Calculated properties

* C (carbon), Li_C defect in a sheet, 1.39% Li: r2SCAN+rVV10 (remark: doubtful: the moment doesn't fit the electron count, so bands are partly filled on this k-mesh) net spin moment of the cell 2 μB, largest spin moment on one atom 0.238 μB
* Ba2AlTaO6 in Fm-3m, neutral Ta vacancy, 40-atom cell: LAK net spin moment of the cell 5 μB, largest spin moment on one atom 0.475 μB
* SrAs2O6 in No. 162, Ge_As defect, 1 in 6: GGA-PBEsol net spin moment of the cell 0.999 μB, largest spin moment on one atom 0.074 μB
* ScGa2AlO6 in No. 146, Sn_Ga defect (site 2 of 2), 1 in 8: vdW-DF-cx (remark: doubtful) net spin moment of the cell 0.481 μB, largest spin moment on one atom 0.150 μB
* β-germanium nitride in No. 176, In_Ge defect, 1 in 12: GGA-PBEsol (remark: doubtful: the moment doesn't fit the electron count, so bands are partly filled on this k-mesh) net spin moment of the cell 0.852 μB, largest spin moment on one atom 0.084 μB
* ZnMn2O4 in I41/amd, neutral Li interstitial, 28-atom cell: GGA-PBEsol (remark: not the ground state; doubtful: the moment doesn't fit the electron count, so bands are partly filled on this k-mesh) net spin moment of the cell 31.66 μB, largest spin moment on one atom 3.221 μB
* WMoS2Te2 in No. 156, V_Mo^{×} defect (next to 3 S and 3 Te), 36-atom cell: GGA-PBEsol net spin moment of the cell 0.000 μB, largest spin moment on one atom 0.000 μB
* ordered W0.75Mo0.25Se2 in No. 187, I_Se defect (site 1 of 4), 1 in 24: PBE0 (remark: doubtful) net spin moment of the cell 0.500 μB, largest spin moment on one atom 0.107 μB
* Ga2NAs in No. 115, Ga_As^{×} defect, 32-atom cell: GGA-PBE (remark: doubtful: the moment doesn't fit the electron count, so bands are partly filled on this k-mesh) net spin moment of the cell 0.737 μB, largest spin moment on one atom 0.106 μB
* BaSrHf2O6 in No. 44, F_O defect (site 2 of 3), 16.7% F: vdW-DF-C09 (remark: doubtful) net spin moment of the cell 0.042 μB, largest spin moment on one atom 0.016 μB
* antifluorite sodium oxide, V_Na^{×} defect, 48-atom cell: GGA-PBE net spin moment of the cell 1 μB, largest spin moment on one atom 0.121 μB
* In4GaP2As3 in No. 8, V_In^{×} defect (site 4 of 4), 30-atom cell: GGA-PBEsol (remark: doubtful: the moment doesn't fit the electron count, so bands are partly filled on this k-mesh) net spin moment of the cell 0.555 μB, largest spin moment on one atom 0.077 μB
* CuAu-ordered In0.5Ga0.5P, V_In^{×} defect, 32-atom cell: GGA-PBEsol (remark: doubtful: the moment doesn't fit the electron count, so bands are partly filled on this k-mesh) net spin moment of the cell 0.770 μB, largest spin moment on one atom 0.066 μB
* m-zirconium dioxide, N_O defect (3-fold site), 1 in 16: GGA-PBEsol net spin moment of the cell 1 μB, largest spin moment on one atom 0.571 μB
* α-PbO2-type zinc fluoride, V_Zn^{×} defect, 24-atom cell: r2SCAN meta-GGA net spin moment of the cell 2 μB, largest spin moment on one atom 0.144 μB
* NaLiTa2O6 in R3, Mo substituting for Ta (site 1 of 2), 1 in 8: GGA-PBEsol (remark: doubtful) net spin moment of the cell 0.332 μB, largest spin moment on one atom 0.219 μB
* B1 strontium oxide, Ag_Sr defect, 6.25% Ag: GGA-PBEsol (remark: doubtful) net spin moment of the cell 1 μB, largest spin moment on one atom 0.236 μB
* In3Ga2PAs4 in Cm, neutral As vacancy (site 2 of 4), 30-atom cell: GGA-PBE (remark: doubtful) net spin moment of the cell 0.425 μB, largest spin moment on one atom 0.040 μB
* GaN (gallium nitride), V_N^{×} defect, 36-atom cell: GGA-PBE (remark: doubtful) net spin moment of the cell 0.401 μB, largest spin moment on one atom 0.026 μB
* wurtzite magnesium telluride, Bi_Mg defect, 1 in 18: PBEsol+D3(BJ) net spin moment of the cell 1 μB, largest spin moment on one atom 0.240 μB
* Ba2ZrSnO6 in I4/m, neutral Ba vacancy, 30-atom cell: GGA-PBE (remark: doubtful: the moment doesn't fit the electron count, so bands are partly filled on this k-mesh) net spin moment of the cell 1.102 μB, largest spin moment on one atom 0.088 μB
* Ga3Al9O16N2 in No. 1, middle pair: r2SCAN+D3(BJ) net spin moment of the cell 2 μB, largest spin moment on one atom 0.615 μB
* Mg6S2Se3Te in No. 156, P_S defect (site 1 of 2), 1 in 6: r2SCAN meta-GGA (remark: doubtful: the moment doesn't fit the electron count, so bands are partly filled on this k-mesh) net spin moment of the cell 0.630 μB, largest spin moment on one atom 0.173 μB
* orthorhombic LaScO3 in Pnma, neutral Sc vacancy, 40-atom cell: r2SCAN meta-GGA net spin moment of the cell 3 μB, largest spin moment on one atom 0.309 μB